Pt2Ni5Ga2 (C2/m), (110) surface, slab thickness = 13.5 Å | HSE06 | N(E) within ~0.2 eV of EF 0.592 states/eV per atom
Nb7Ir6 (R-3m), (10-11) surface, slab thickness = 4.5 Å | PBEsol | N(E) within ~0.2 eV of EF 1.449 states/eV per atom
TaNbVW (F-43m), (110) surface, 9.0 Å film | r2SCAN+SOC | N(E) within ~0.2 eV of EF 1.146 states/eV per atom
NiCu5 (Amm2), (010) surface, slab thickness = 6.3 Å | PBEsol | N(E) within ~0.2 eV of EF 0.456 states/eV per atom
PdNi2 (P-3m1), (10-10) surface, 6.7 Å film | PBEsol | N(E) within ~0.2 eV of EF 1.749 states/eV per atom | spin polarisation near the Fermi level -68.01 % | highest spin magnetic moment among all atomic sites 0.839 μB
SrAu2AgZn2 (P-3m1), (10-10) surface, slab thickness = 15.4 Å | LDA | N(E) within ~0.2 eV of EF 0.367 states/eV per atom
VRh3 (P63/mmc) | vdW-DF-cx | N(E) within ~0.2 eV of EF 0.649 states/eV per atom
ScNi2P2 (I4/mmm), (100) surface, slab thickness = 3.7 Å | HSE06 | N(E) within ~0.2 eV of EF 0.358 states/eV per atom
Ba2SrAg (R3m), (11-20) surface, slab thickness = 6.8 Å | PBEsol | N(E) within ~0.2 eV of EF 1.369 states/eV per atom
Ti8Nb (I4/mmm), (110) surface, 18.4 Å film | HSE06 | N(E) within ~0.2 eV of EF 1.261 states/eV per atom
Ti3VO8 (Immm), (001) surface, 9.7 Å film | PBEsol | N(E) within ~0.2 eV of EF 0.256 states/eV per atom | spin polarisation near the Fermi level 77.42 % | highest spin magnetic moment among all atomic sites 1.375 μB
TiMnSe4 (C2/m), sheet, 1 layer | vdW-DF | N(E) within ~0.2 eV of EF 0.368 states/eV per atom | spin polarisation near the Fermi level 7.99 % | highest spin magnetic moment among all atomic sites 2.906 μB
Pd3AuZn4 (P4/mmm), (110) surface, slab thickness = 8.2 Å | HSE06 (remark: doubtful) | N(E) within ~0.2 eV of EF 0.360 states/eV per atom
Y2Pt6Al (C2/m), (001) surface, slab thickness = 12.0 Å | PBEsol | N(E) within ~0.2 eV of EF 0.457 states/eV per atom
TaV2N (C2/m), (010) surface, slab thickness = 4.4 Å | TM | N(E) within ~0.2 eV of EF 1.030 states/eV per atom
BaNi2Ge (P63/mmc) | PBEsol | N(E) within ~0.2 eV of EF 0.785 states/eV per atom | polycrystalline shear modulus in the Voigt-Reuss-Hill approximation 29.63 GPa | isotropic Young's modulus in the Voigt–Reuss–Hill (VRH) scheme 78.65 GPa | c11 171.3 GPa | c12 67.38 GPa | c13 31.13 GPa